DFT results

formula & symmetry & case & method & result \\
\hline
AgAl & P$\bar{6}$m2, no. 187 & (11$\bar{2}$0) surface plane, film thickness 5.9 Å & DFT-PBE & mean nearest-neighbor separation 2.661 Å; film thickness measured between the outermost atomic centers 4.175 Å; minimum distance between any two atoms 2.657 Å \\
Pb2SSe & R-3m & (11-20) surface, 6.4 Å film & DFT-PBEsol & E$_{vac}$ − E$_{F}$ 4.38 eV \\